Relaxed structures from a DFT study of Pt on Ga's site in GaP (F-43m)

They can include metastable forms, forms that only their symmetry keeps from distorting, and reference structures, such as a clean host or a free molecule. Many lattices were held, and may come from another functional. Learned potentials proposed many of the starting structures, and made any amorphous part.

A supercell with the defect (107 Ga, 108 P and 1 Pt atoms, charge +1, net moment 2 μB), relaxed in HSE06:
216
Lattice="0 0 16.3558 0 16.3559 0 -16.3559 0 0" pbc="T T T"
Ga -8.179 2.723 0.001
Ga -2.721 2.74 0.006
Ga -5.453 5.452 0.001
Ga -0.004 5.464 0.003
Ga -13.627 8.177 0.002
Ga -2.729 8.178 0
Ga -16.353 10.891 0
Ga -10.902 10.903 0.004
Ga -13.632 13.614 0.014
Ga -8.178 13.632 0
Ga -10.906 16.351 0.005
P -1.271 15.02 1.329
P -15.05 1.346 1.401
P -9.543 1.361 1.363
P -4.08 1.366 1.354
P -12.286 4.073 1.37
P -6.814 4.086 1.361
P -1.365 4.101 1.366
P -14.992 6.818 1.364
P -9.543 6.808 1.363
P -4.092 6.817 1.362
P -12.262 9.537 1.364
P -1.363 9.537 1.362
P -6.809 9.551 1.36
P -14.986 12.247 1.366
P -9.542 12.271 1.362
P -4.062 12.29 1.358
P -12.278 14.993 1.363
P -6.813 14.996 1.359
Ga -8.178 0 2.724
Ga -2.692 0.036 2.707
Ga -10.904 2.722 2.727
Ga -5.45 2.729 2.726
Ga -8.176 5.45 2.726
Ga -13.63 5.459 2.729
Ga -2.734 5.462 2.731
Ga -10.898 8.177 2.728
Ga -5.453 8.182 2.724
Ga 0.001 8.178 2.729
Ga -13.618 10.891 2.735
Ga -8.175 10.91 2.724
Ga -2.719 10.905 2.721
Ga -16.314 13.618 2.737
Ga -10.906 13.629 2.727
Ga -5.444 13.639 2.717
Ga -13.631 16.344 2.741
Ga -0.023 2.764 2.757
P -12.268 1.365 4.092
P -6.812 1.363 4.083
P -1.357 1.372 4.104
P -14.985 4.102 4.103
P -9.542 4.087 4.087
P -4.09 4.091 4.089
P -12.262 6.816 4.09
P -6.815 6.817 4.087
P -1.364 6.818 4.09
P -14.991 9.537 4.091
P -9.535 9.543 4.087
P -4.087 9.547 4.084
P -12.264 12.265 4.091
P -6.806 12.274 4.082
P -1.36 12.273 4.083
P -14.986 14.99 4.106
P -9.542 14.994 4.085
P -4.06 14.998 4.063
Ga -5.439 0.007 5.439
Ga -5.451 10.907 5.449
Ga -8.175 13.632 5.446
Ga -2.719 13.635 5.45
Ga -16.353 0 5.464
Ga -13.628 2.726 5.459
Ga -8.177 2.725 5.451
Ga -2.734 2.735 5.462
Ga -10.902 5.451 5.454
Ga -5.455 5.455 5.452
Ga -0.006 5.46 5.461
Ga -13.626 8.177 5.455
Ga -8.176 8.179 5.452
Ga -2.727 8.182 5.451
Ga -16.348 10.905 5.451
Ga -10.898 10.903 5.453
Ga -13.619 13.622 5.464
Ga -10.902 16.352 5.453
P -14.991 1.364 6.82
P -9.54 1.362 6.814
P -4.091 1.363 6.817
P -12.264 4.088 6.818
P -6.817 4.09 6.814
P -1.364 4.091 6.819
P -14.99 6.816 6.819
P -9.54 6.815 6.815
P -4.09 6.818 6.813
P -12.263 9.541 6.816
P -6.813 9.543 6.812
P -1.362 9.545 6.811
P -14.991 12.265 6.818
P -9.535 12.269 6.813
P -4.087 12.271 6.808
P -12.262 14.993 6.819
P -6.808 14.996 6.805
P -1.362 14.994 6.818
Ga -8.177 0.002 8.177
Ga -2.728 0 8.178
Ga -10.901 2.725 8.18
Ga -5.458 2.727 8.179
Ga -0.001 2.727 8.179
Ga -13.629 5.451 8.181
Ga -8.179 5.452 8.179
Ga -2.73 5.455 8.178
Ga -10.903 8.177 8.179
Ga -5.453 8.179 8.176
Ga -0.003 8.179 8.177
Ga -13.627 10.901 8.179
Ga -8.177 10.904 8.177
Ga -2.727 10.905 8.173
Ga -10.898 13.629 8.179
Ga -5.453 13.631 8.173
Ga 0.001 13.627 8.178
Ga -13.627 16.354 8.179
P -12.268 1.361 9.543
P -6.818 1.363 9.544
P -1.366 1.364 9.538
P -14.995 4.088 9.543
P -9.541 4.088 9.543
P -4.093 4.09 9.539
P -12.266 6.813 9.542
P -6.816 6.816 9.54
P -1.364 6.815 9.54
P -14.991 9.537 9.54
P -9.54 9.541 9.54
P -4.09 9.543 9.538
P -12.263 12.266 9.541
P -6.815 12.269 9.538
P -1.364 12.266 9.538
P -14.992 14.992 9.538
P -9.544 14.994 9.548
P -4.092 14.994 9.538
Ga -10.914 0.002 10.915
Ga -13.628 2.727 10.902
Ga -8.183 2.724 10.907
Ga -2.73 2.727 10.898
Ga -10.904 5.451 10.905
Ga -5.457 5.451 10.904
Ga 0.001 5.454 10.902
Ga -13.629 8.175 10.905
Ga -8.179 8.177 10.903
Ga -2.73 8.177 10.9
Ga -10.902 10.903 10.905
Ga -5.455 10.903 10.9
Ga -0.007 10.895 10.896
Ga -13.631 13.627 10.898
Ga -8.177 13.63 10.906
Ga -2.734 13.625 10.894
Ga -5.453 16.354 10.904
Ga -0.004 16.353 10.892
P -15.004 1.36 12.264
P -9.547 1.36 12.274
P -4.088 1.367 12.266
P -12.271 4.086 12.27
P -6.818 4.087 12.269
P -1.373 4.091 12.265
P -14.995 6.813 12.268
P -9.541 6.813 12.268
P -4.094 6.816 12.265
P -12.265 9.538 12.267
P -6.817 9.542 12.266
P -1.364 9.536 12.263
P -14.986 12.253 12.255
P -9.543 12.269 12.269
P -4.09 12.266 12.265
P -12.289 14.987 12.286
P -6.814 14.994 12.27
P -1.366 14.99 12.255
Ga -13.661 0.012 13.643
Ga -8.179 -0.001 13.633
Ga -16.346 2.741 13.616
Ga -10.914 2.722 13.634
Ga -5.454 2.726 13.63
Ga -8.183 5.448 13.631
Ga -13.628 5.455 13.628
Ga -2.73 5.458 13.629
Ga -10.901 8.176 13.631
Ga -5.458 8.176 13.628
Ga -0.001 8.177 13.628
Ga -13.629 10.896 13.63
Ga -8.178 10.905 13.63
Ga -2.735 10.892 13.62
Ga -10.905 13.629 13.635
Ga -5.45 13.629 13.626
Ga -0.025 13.597 13.594
Ga -2.722 16.35 13.616
P -12.285 1.352 15.005
P -6.815 1.363 14.993
P -1.347 1.352 15.003
P -15.003 4.093 14.996
P -9.547 4.081 14.996
P -4.088 4.09 14.988
P -12.268 6.812 14.995
P -6.818 6.812 14.993
P -1.366 6.818 14.992
P -14.991 9.536 14.992
P -9.541 9.542 14.994
P -4.092 9.538 14.992
P -1.359 12.249 14.984
P -12.269 12.264 14.991
P -6.813 12.272 14.993
P -15.055 14.953 15.014
P -9.543 14.994 14.995
P -4.081 15.001 14.989
Pt -16.324 0.018 16.34
Ga -13.658 2.717 16.345
Ga -5.441 10.916 16.348
Ga -2.695 13.644 16.319
Ga -5.451 0.002 16.353
Ga -10.912 5.442 16.353
Ga -8.177 8.179 16.354

A supercell with the defect (107 Ga, 108 P and 1 Pt atoms, charge +1), relaxed in HSE06:
216
Lattice="0 0 16.3558 0 16.3559 0 -16.3559 0 0" pbc="T T T"
Ga -5.467 0.01 0.003
Ga -8.18 2.728 0.002
Ga -2.838 2.838 0.012
Ga -5.489 5.489 0.007
Ga -0.01 5.467 0.003
Ga -13.626 8.174 0.004
Ga -8.179 8.179 0.002
Ga -2.728 8.18 0.002
Ga -16.343 10.887 0.007
Ga -10.871 10.871 0.012
Ga -13.521 13.521 0.036
Ga -8.174 13.626 0.004
Ga -10.886 16.343 0.007
P -15.061 1.26 1.271
P -1.26 15.063 1.27
P -9.536 1.36 1.366
P -4.112 1.386 1.357
P -12.294 4.06 1.362
P -6.823 4.096 1.366
P -1.386 4.111 1.357
P -14.995 6.816 1.365
P -9.549 6.804 1.364
P -4.095 6.823 1.366
P -12.258 9.528 1.368
P -6.804 9.549 1.364
P -1.36 9.536 1.366
P -14.964 12.232 1.371
P -9.527 12.257 1.368
P -4.06 12.294 1.362
P -12.23 14.964 1.371
P -6.816 14.995 1.365
Ga -8.176 -0.001 2.732
Ga -2.699 0.038 2.668
Ga -10.909 2.714 2.723
Ga -5.469 2.737 2.74
Ga -0.038 2.698 2.667
Ga -13.64 5.444 2.721
Ga -8.186 5.45 2.732
Ga -2.737 5.469 2.739
Ga -16.354 8.176 2.732
Ga -10.902 8.166 2.733
Ga -5.449 8.186 2.732
Ga -13.613 10.877 2.747
Ga -8.166 10.902 2.733
Ga -2.714 10.909 2.723
Ga -16.315 13.64 2.683
Ga -10.877 13.613 2.748
Ga -5.444 13.64 2.722
Ga -13.639 16.314 2.684
P -15.005 4.053 4.05
P -12.291 1.349 4.059
P -6.819 1.364 4.095
P -1.361 1.361 4.078
P -9.552 4.082 4.089
P -4.093 4.093 4.092
P -12.273 6.801 4.089
P -6.816 6.817 4.088
P -1.364 6.819 4.095
P -14.99 9.531 4.1
P -9.537 9.537 4.09
P -4.082 9.552 4.089
P -12.258 12.258 4.097
P -6.801 12.273 4.089
P -1.349 12.291 4.059
P -14.986 14.986 4.082
P -9.53 14.99 4.1
P -4.054 15.005 4.051
Ga -5.432 0.008 5.437
Ga -13.642 2.711 5.437
Ga -2.728 2.728 5.448
Ga -0.008 5.432 5.437
Ga -16.347 10.918 5.442
Ga -2.711 13.642 5.437
Ga -10.918 16.348 5.442
Ga -16.352 16.352 5.443
Ga -8.188 2.724 5.458
Ga -10.911 5.443 5.455
Ga -5.456 5.456 5.456
Ga -13.63 8.165 5.46
Ga -8.177 8.177 5.455
Ga -2.723 8.188 5.458
Ga -10.896 10.896 5.46
Ga -5.443 10.911 5.456
Ga -13.623 13.623 5.454
Ga -8.165 13.63 5.46
P -14.997 1.357 6.812
P -9.557 1.358 6.811
P -4.082 1.363 6.814
P -12.28 4.074 6.806
P -6.82 4.089 6.814
P -1.363 4.082 6.814
P -14.998 6.796 6.811
P -9.545 6.811 6.812
P -4.089 6.82 6.814
P -12.267 9.535 6.817
P -6.811 9.545 6.812
P -1.357 9.557 6.811
P -14.991 12.271 6.817
P -9.535 12.267 6.817
P -4.074 12.28 6.806
P -12.271 14.991 6.817
P -6.796 14.998 6.811
P -1.357 14.997 6.812
Ga -8.18 0.002 8.172
Ga -2.719 0.001 8.181
Ga -10.918 2.718 8.179
Ga -5.453 2.727 8.174
Ga -0.002 2.719 8.181
Ga -13.638 5.436 8.18
Ga -8.183 5.451 8.177
Ga -2.727 5.454 8.174
Ga -10.904 8.172 8.179
Ga -5.451 8.183 8.177
Ga -0.002 8.18 8.172
Ga -13.629 10.903 8.178
Ga -8.172 10.904 8.179
Ga -2.718 10.918 8.179
Ga -16.353 13.635 8.181
Ga -10.903 13.629 8.178
Ga -5.436 13.637 8.18
Ga -13.635 16.353 8.181
P -6.816 1.363 9.537
P -9.551 4.085 9.534
P -4.091 4.091 9.537
P -12.272 6.806 9.535
P -6.817 6.817 9.536
P -1.363 6.816 9.537
P -14.993 9.546 9.544
P -9.54 9.54 9.537
P -4.085 9.551 9.534
P -12.267 12.267 9.543
P -6.806 12.272 9.535
P -9.546 14.993 9.544
P -12.28 1.357 9.553
P -1.361 1.361 9.551
P -14.999 4.075 9.553
P -1.357 12.281 9.553
P -14.995 14.995 9.552
P -4.075 14.998 9.553
Ga -10.915 -0.001 10.915
Ga -5.45 0.004 10.905
Ga -0.001 0.001 10.919
Ga -13.643 2.713 10.928
Ga -8.185 2.726 10.894
Ga -2.731 2.731 10.902
Ga -10.91 5.447 10.9
Ga -0.004 5.449 10.905
Ga -5.456 5.456 10.898
Ga -13.631 8.172 10.897
Ga -8.178 8.178 10.901
Ga -2.726 8.185 10.894
Ga -10.901 10.901 10.901
Ga -5.447 10.91 10.9
Ga 0.001 10.915 10.915
Ga -13.629 13.63 10.908
Ga -8.172 13.631 10.897
Ga -2.713 13.643 10.928
P -15.011 1.349 12.315
P -9.542 1.36 12.265
P -4.092 1.379 12.273
P -12.272 4.083 12.271
P -6.829 4.094 12.255
P -1.379 4.092 12.274
P -14.996 6.813 12.264
P -9.546 6.812 12.26
P -4.094 6.828 12.255
P -12.265 9.532 12.259
P -6.812 9.546 12.26
P -1.36 9.542 12.265
P -14.981 12.281 12.293
P -9.532 12.265 12.259
P -4.083 12.272 12.271
P -12.28 14.981 12.293
P -6.813 14.996 12.264
P -1.349 15.012 12.315
Ga -8.177 0 13.627
Ga -10.899 2.726 13.624
Ga -5.472 2.739 13.623
Ga -13.631 5.455 13.624
Ga -8.186 5.455 13.626
Ga -2.739 5.472 13.624
Ga -10.903 8.172 13.627
Ga -5.455 8.186 13.626
Ga 0 8.177 13.627
Ga -13.62 10.888 13.631
Ga -8.172 10.903 13.627
Ga -2.726 10.899 13.624
Ga -10.888 13.62 13.63
Ga -5.455 13.631 13.624
Ga -2.737 0.022 13.654
Ga -0.022 2.736 13.655
Ga -16.347 13.64 13.679
Ga -13.639 16.348 13.678
P -12.252 1.351 14.999
P -6.822 1.368 14.989
P -15.007 4.099 14.994
P -9.544 4.086 14.993
P -4.155 4.155 14.972
P -12.27 6.811 14.993
P -6.832 6.832 14.985
P -1.368 6.822 14.989
P -14.988 9.533 14.992
P -9.529 9.528 14.987
P -4.086 9.544 14.993
P -12.21 12.21 14.98
P -6.811 12.27 14.993
P -1.351 12.252 14.999
P -9.533 14.987 14.992
P -4.099 15.006 14.994
P -1.463 1.462 15.092
P -14.913 14.914 15.158
Pt -0.018 0.018 16.166
Ga -13.647 2.709 16.311
Ga -10.917 5.438 16.349
Ga -5.438 10.917 16.349
Ga -2.709 13.648 16.311
